First-principles data

Compound	Symmetry	System	Functional	Remark	Hole effective mass (harmonic mean over directions) [mₑ]
C10H22Cl4Se2Sn	C2/c	at 2 GPa	TM	doubtful	4.950